DFT results

PBE+U run on Bi1 Ni2 O6 P1 (space group Cmcm) finished: highest spin moment of any atom = 1.800 μ_B
r²SCAN run on Li1 O1 Rb1 S1 (space group P3m1) finished: hole effective mass (harmonic mean over directions) = 2.794 m0